DFT results

With DFT (r2SCAN), we obtain for FeLaSi (P4/nmm) (at 15 GPa) an average DOS within approximately ±0.2 eV of the Fermi level of 0.771 states/eV per atom.